Within PBEsol ΔSCF on r2SCAN+rVV10 geometries, an O atom (bonded to H and C, and to Cu of the surface; donating an H bond to O) of intact adsorbed hexafluoroacetylacetone (enol) on clean Cu(100) surface (coverage 0.99 per nm²) (remark: not checked against measurements) is found to have a core-level O 1s binding-energy shift (relative to O bonded to H and C in gaseous Hhfac, after adding the adsorbate-free surface's work function) of -3.22 eV.
An O atom (of a hydroxyl; neighbours Zn at 2.16 Å (which has 4 O), Zn at 2.19 Å (4 O), Zn at 2.19 Å (4 O); H at 0.974 Å; 0.97 Å from the defect) at interstitial H (charge -1; as a hydroxyl; nearest metals Zn at 2.3 Å, Zn at 2.5 Å, Zn at 2.8 Å, Zn at 3.0 Å and Zn at 3.4 Å) in amorphous Ga-Zn oxide (Ga:Zn = 1:5) was studied in HSE06 ΔSCF on r2SCAN geometries (remark: a learned potential made the glass; metals trap two of the electrons, and in HSE06 such forms are almost never as stable as charge +1; includes a lasting rearrangement of the glass; without the cell's charged background, about 0.2 eV higher per unit of positive charge), where its ΔBE(O 1s) relative to the O mean in the defect-free film equals 1.01 eV.
Within HSE06 ΔSCF on r2SCAN geometries, an O atom (of a hydroxyl; neighbours In at 2.20 Å (which has 6 O), In at 2.22 Å (6 O); H at 0.974 Å; 0.97 Å from the defect) at interstitial H (charge +1; as a hydroxyl; nearest metals Ga at 2.6 Å, In at 2.7 Å, In at 2.7 Å, Zn at 3.2 Å and Ga at 3.2 Å) in amorphous In-Ga-Zn oxide (In:Ga:Zn = 2:3:1) (remark: a learned potential made the glass; includes a lasting rearrangement of the glass; without the cell's charged background, about 0.2 eV higher per unit of positive charge) is found to have a ΔBE(O 1s) relative to the O mean in the defect-free film of 0.94 eV.
An O atom (neighbours Ga at 1.80 Å (which has 4 O), Zn at 1.92 Å (4 O), Zn at 1.94 Å (2 O); 3.05 Å from the defect) at an O vacancy holding one H (charge -1; as H on metal; the missing O was bonded to 1 Ga and 3 Zn; nearest metals Zn at 1.5 Å, Ga at 1.7 Å, Zn at 2.0 Å, Zn at 2.3 Å and Ga at 3.5 Å) in a-InGaZnO (In:Ga:Zn = 1:3:6) was studied in HSE06 ΔSCF on r2SCAN geometries (remark: not checked against measurements; a learned potential made the glass; metals trap two of the electrons, and in HSE06 such forms are almost never as stable as charge +1; without the cell's charged background, about 0.2 eV higher per unit of positive charge), where its ΔBE(O 1s) relative to the O mean in the defect-free film equals -0.49 eV.
Within HSE06 ΔSCF, an O atom (bonded to 3 Al at 1.77 to 1.94 Å; 2.4 Å from the defect's centre; 4.5 Å into the amorphous Al2O3 from the interface) at an O vacancy (charge +2; 3.3 Å into the amorphous Al2O3 from the interface) in a stack of amorphous Al2O3 on amorphous In3GaZn2O8 (remark: atoms' shifts narrowly missed their lab check; one small model of the interface; includes a wider rearrangement of the stack) is found to have an O 1s core-electron binding energy shift (ΔCEBE), zeroed at the interior average of the amorphous Al2O3 film without the defect of 0.98 eV.
Within r2SCAN ΔSCF on HSE06 geometries, an O atom (bonded to 2 Hf at 1.95 to 2.06 Å with an angle of 107°; 2.0 Å from the defect's centre; 3.1 Å into the amorphous HfO2 from the SiO2/HfO2 interface nearest the channel's upper face) at an O vacancy (charge +2; 4.5 Å into the amorphous HfO2 from the SiO2/HfO2 interface nearest the channel's upper face) in a stack of HfO2-on-SiO2 dielectric stack on the (001) surface of silicon (remark: atoms' shifts narrowly missed their lab check; one small model of the interface; includes a wider rearrangement of the stack; a final state kept from drawing electrons into an empty level; without the defect, a final state kept from drawing electrons into an empty level) is found to have an O 1s BE shift vs. the same atom without the defect of -0.68 eV.
Within LAK ΔSCF on r2SCAN geometries, an O atom (of a hydroxyl; neighbours Ga at 1.88 Å (which has 4 O), In at 2.10 Å (6 O); H at 0.974 Å; 0.97 Å from the defect) at interstitial H (charge -1; as a hydroxyl; nearest metals Ga at 2.5 Å, Ga at 2.6 Å, In at 2.8 Å, Ga at 2.8 Å and Ga at 3.6 Å) in a-InGaZnO (In:Ga:Zn = 1:4:1) (remark: a learned potential made the glass; metals trap two of the electrons, and in HSE06 such forms are almost never as stable as charge +1; without the cell's charged background, about 0.2 eV higher per unit of positive charge) is found to have a ΔBE(O 1s) relative to the O mean in the defect-free film of 1.13 eV.
Within PBEsol ΔSCF on HSE06 geometries, an O atom (bonded to 1 Si at 1.60 Å and 1 Hf at 2.06 Å with an angle of 103°; 2.6 Å from the defect's centre; 0.9 Å into the amorphous SiO2 from the interface) at interstitial H (charge -1; 1.1 Å into the orthorhombic HfO2 from the interface) in a stack of o-phase HfO2(100) on an amorphous SiO2 layer (remark: atoms' shifts narrowly missed their lab check; one small model of the interface) is found to have an O 1s BE shift vs. the same atom without the defect of -0.23 eV, an initial-state contribution to the O 1s core-level shift relative to the same atom without the defect of -0.17 eV and a final-state contribution to the O 1s core-level shift relative to the same atom without the defect of -0.06 eV.
Within r2SCAN ΔSCF on HSE06 geometries, an O atom (bonded to 2 Al at 1.76 Å and 1 Ga at 2.27 Å; 2.1 Å from the defect's centre; 0.9 Å into the amorphous Al2O3 from the interface) at an O vacancy (charge +2; 1.0 Å into the amorphous Al2O3 from the interface) in a stack of β-Ga2O3(-201) capped with amorphous Al2O3 (remark: atoms' shifts narrowly missed their lab check; one small model of the interface; the glass has partly ordered; includes this model's interface dipole) is found to have a total O 1s core-level shift referenced to the mean line of defect-free β-Ga2O3 of 0.62 eV.
Within HSE06 ΔSCF on r2SCAN geometries, the O_P–Si_Ga pair in GaP (charge 0, atom: O with 1 Si at 1.62 Å and 1 Ga at 1.97 Å, part of the defect) (remark: such values missed their lab check; one k-point can split like atoms by about 0.3 eV) is found to have an O 1s core-level shift with respect to O_P in the +1 charge state of -0.55 eV.
Within r2SCAN ΔSCF on r2SCAN+rVV10 geometries, an O atom (bonded to Ru, and to Al of the surface; one of 3 alike) of intact adsorbed RuO4 on clean Al(111) surface (coverage 0.91 per nm²) (remark: not checked against measurements; at best metastable, as a reacted form is lower) is found to have an O 1s binding energy shift relative to O bonded to Ru in gas-phase RuO4 (work function of the adsorbate-free surface added) of -5.88 eV, an O 1s BE shift, initial-state part (adsorbate-free surface WF added, reference: O bonded to Ru in gas-phase RuO4) of -2.99 eV and an electronic relaxation part of the work-function-corrected oxygen 1s XPS shift vs. O attached to Ru in RuO4 vapour (Φ of the adsorbate-free surface added) of -2.89 eV.
Within HSE06 ΔSCF on r2SCAN geometries, Ga on Zr's site next to Ge on Zr's site in monoclinic ZrO2 in P21/c (charge -3, atom: O with 1 Ga at 1.93 Å and 2 Zr at 2.13 to 2.16 Å, 1.9 Å from the defect) (remark: such values missed their lab check) is found to have an oxygen 1s core-electron binding energy minus its value at the same site in the defect-free lattice of -1.18 eV and an O 1s XPS chemical shift vs. the mean of all oxygen sites in the defect-free crystal of -0.93 eV.
Within r2SCAN ΔSCF on HSE06 geometries, an O atom (bonded to 2 Si at 1.60 to 1.63 Å with an angle of 143°; 2.6 Å from the defect's centre; 1.3 Å into the Si0.5Ge0.5 from the interface) at interstitial H (charge +1; 1.8 Å into the Si0.5Ge0.5 from the interface) in a stack of Si0.5Ge0.5(001)/SiO2 heterostructure with the Si0.5Ge0.5 epitaxially strained to Si (remark: atoms' shifts narrowly missed their lab check; one small model of the interface; the alloy is an ordered stand-in; includes a wider rearrangement of the stack; includes this model's interface dipole) is found to have an O 1s core-electron binding energy shift (ΔCEBE), zeroed at the interior average of the amorphous SiO2 film without the defect of -0.81 eV.
Within r2SCAN ΔSCF on HSE06 geometries, an O atom (bonded to 3 Al at 1.77 to 1.81 Å; 4.1 Å from the defect's centre; 4.4 Å into the amorphous Al2O3 from the interface at the C face (000-1) of 4H-SiC) at an O vacancy (charge +2; 2.1 Å into the amorphous Al2O3 from the interface at the C face (000-1) of 4H-SiC) in a stack of Al2O3 on 4H-SiC(0001) (remark: atoms' shifts narrowly missed their lab check; one small model of the interface; includes a wider rearrangement of the stack) is found to have an O 1s core-electron binding energy shift (ΔCEBE), zeroed at the interior average of the amorphous Al2O3 film without the defect of 1.05 eV.
Within LAK ΔSCF on r2SCAN geometries, a hydroxyl's O at interstitial H (charge +1) in a-InGaZnO (In:Ga:Zn = 4:1:1) (remark: a learned potential made the glass; without the cell's charged background, about 0.2 eV higher per unit of positive charge; some sites aren't minima in HSE06; some sites include a lasting rearrangement of the glass) is found to have an O 1s BE shift vs. the defect-free film's O mean (average of 30 sites) of 1.69 eV, an O 1s chemical shift with respect to the average O 1s binding energy in the defect-free film, lowest of 30 sites of 0.95 eV, a shift in O 1s core-electron binding energy (ΔCEBE) from the O average of the film without defects, maximum of 30 sites of 2.51 eV, an average O 1s binding energy shift of the 4 O atoms coordinated by 2 In, with respect to the O average in the defect-free film of 1.20 eV, an O 1s core-level binding energy shift relative to the O average in the defect-free film, averaged over the 4 sites bonded to 2 In and 1 Ga of 1.78 eV and an O 1s core-level binding energy shift relative to the O average in the defect-free film, averaged over the 6 sites bonded to 2 In and 1 Zn of 1.73 eV.
Within HSE06 ΔSCF, an O atom (bonded to 2 Si at 1.60 to 1.64 Å with an angle of 123°; 2.7 Å from the defect's centre; 2.3 Å into the amorphous SiO2 from the interface) at interstitial H (charge -1; 4.5 Å into the amorphous SiO2 from the interface) in a stack of amorphous Al2O3 on an amorphous SiO2 substrate (remark: atoms' shifts narrowly missed their lab check; one small model of the interface) is found to have an O 1s BE shift vs. the same atom without the defect of -0.91 eV.